When AbC BaC-stacked PtSSe on HfS₂, with PtSSe ordered S-Pt-Se from the bottom (sites lettered from the bottom, anions in capitals, strained to a common lattice) is calculated with optB86b-vdW (remark: not checked against measurements; sensitive to the choice of valence shells), the E − E(AbC AcB) is 7.54 meV per unit cell and the interlayer spacing d (between the facing atomic planes) is 2.946 Å.
When a SnSSe/ZrS₂ stack with the upper layer slid 7/12 of the long diagonal away from AbC CbA stacking, SnSSe uppermost in S-Sn-Se order from the bottom (sites lettered from the bottom, anions in capitals, strained to a common lattice, AbC AcB is at 1/3) is calculated with r²SCAN+rVV10 (remark: not checked against measurements), the E − E(AbC AcB) is 15.76 meV per unit cell, the interlayer spacing d (between the facing atomic planes) is 3.133 Å and the ΔV (top vacuum − bottom vacuum) is 291.7 mV.